DFT results

CsInBr2 (C2/c, monoclinic)
functional: optB86b-vdW
calculated min. direct gap: 2.281 eV

Sc2CF2 (P-3m1, trigonal)
functional: HSE12s
calculated min. direct gap: 2.429 eV
harmonic average of the effective mass of holes over crystal directions: 1.019 m_e

CaMg5Se6 (C2/m, monoclinic), (010) face, film 5.9 angstroms in thickness
functional: HSE06
calculated min. direct gap: 0.639 eV

Mg2CdHgTe4 (P3m1, trigonal)
functional: HSE06
calculated min. direct gap: 1.319 eV
harmonic average of the effective mass of holes over crystal directions: 0.260 m_e

NaH2I (P2_1/m, monoclinic)
functional: rev-vdW-DF2
calculated min. direct gap: 4.330 eV

Lu2CAt2 (P-3m1, trigonal), freestanding sheet, 1 monolayer
functional: HSE06+D3
calculated min. direct gap: 1.812 eV

Mg3Zn3S5Se (Cm, monoclinic), (010) face, film 11.8 angstroms in thickness
functional: HSE12
calculated min. direct gap: 4.052 eV

SiSSe (P21/c), sheet, 2 layers
functional: HISS
calculated min. direct gap: 4.475 eV

K4AgCl5 (I4), (100) surface, 14.3 Å film
functional: sX-LDA
calculated min. direct gap: 4.658 eV

SiSbSe3 (R-3), sheet, 1 layer
functional: HSE06+D3
calculated min. direct gap: 2.144 eV
harmonic average of the effective mass of holes over crystal directions: 0.621 m_e

Zn3SeTe2 (P63mc), (10-10) surface, 10.9 Å film
functional: HSE06
calculated min. direct gap: 2.238 eV

SnPt2O6 (C2/m, monoclinic), freestanding sheet, 2L
functional: r2SCAN+D3(BJ)
calculated min. direct gap: 2.315 eV

TlO3Cl (R3m, rhombohedral), (11-20) face, film 6.0 angstroms in thickness
functional: HSEsol
calculated min. direct gap: 5.840 eV

CsLiPbSe2 (C2/m, monoclinic), (110) face, film 8.6 angstroms in thickness
functional: PBEsol
calculated min. direct gap: 1.931 eV

InAl4P3Sb2 (R3m, rhombohedral), (11-20) face, film 8.2 angstroms in thickness
functional: sX-LDA
calculated min. direct gap: 1.566 eV

In2AlNAs2 (I-4m2, tetragonal), (100) face, film 5.9 angstroms in thickness
functional: HSEsol
calculated min. direct gap: 0.568 eV

CdSn3Te4 (P4/mmm, tetragonal), (110) face, film 6.2 angstroms in thickness
functional: r2SCAN
remark: doubtful: the gap is so narrow that the bands may be crossed or inverted
calculated min. direct gap: 0.496 eV
expt.: CdSn3Te4 (rock salt, Fm-3m): optical gap 0.8 eV (film, direct, optical transmittance)

Pb4SnS5 (I4/m), (100) surface, 18.6 Å film
functional: HISS+SOC
remark: doubtful: the cells may differ in a second way, such as a distortion that only some of them made, so their differences needn't come from the stated change
calculated min. direct gap: 1.397 eV

Rb2CdSnCl6 (R-3, rhombohedral), (10-10) face, film 4.4 angstroms in thickness
functional: HSE06
calculated min. direct gap: 4.812 eV

Hg2SeTe (P-4m2, tetragonal), (100) face, film 11.2 angstroms in thickness
functional: HISS+SOC
calculated min. direct gap: 1.007 eV

YbAl2Si2 (P-3m1, trigonal), (11-20) face, film 8.3 angstroms in thickness
functional: HSE06
remark: doubtful
calculated min. direct gap: 1.060 eV

CdBr2 (P6_3mc, hexagonal)
functional: mTASK
calculated min. direct gap: 5.164 eV
expt.: CdBr2 (R-3m): band gap 4.5 eV

Ag2TeCl6 (R-3, rhombohedral), freestanding sheet, 1 monolayer
functional: r2SCAN+D3(BJ)
remark: doubtful
calculated min. direct gap: 2.847 eV

Ca5MgS6 (C2/m, monoclinic), (010) face, film 5.9 angstroms in thickness
functional: GW (G₀W₀@r2SCAN)
calculated min. direct gap: 3.887 eV

YHOSe (P2_1/m, monoclinic), (100) face, film 20.6 angstroms in thickness
functional: HISS
calculated min. direct gap: 4.027 eV

Ga5NAs4 (Imm2, orthorhombic), (100) face, film 5.8 angstroms in thickness
functional: PBEsol
calculated min. direct gap: 0.693 eV

Ge5S2Se2Te (R3m, rhombohedral)
functional: r2SCAN+SOC
calculated min. direct gap: 0.680 eV

MgSc2SnO6, (10-10) surface slab, thickness ≈ 9 Å, indices referred to the ordered cell, In substituted for the outermost Sc
functional: HISS
calculated min. direct gap: 2.820 eV

ScSbSeTe2 (C2/m, monoclinic), freestanding sheet, 2L
functional: HISS+SOC
calculated min. direct gap: 1.710 eV

MgCd2ZnS4 (R3m, rhombohedral), (11-20) face, film 10.0 angstroms in thickness
functional: GAM
calculated min. direct gap: 2.342 eV

MgCd3SeTe3 (P3m1, trigonal), (11-20) face, film 11.3 angstroms in thickness
functional: HSE06
calculated min. direct gap: 2.291 eV

Rb2K2BeAs2 (R-3m, rhombohedral), (11-20) face, film 14.2 angstroms in thickness
functional: r2SCAN
calculated min. direct gap: 0.692 eV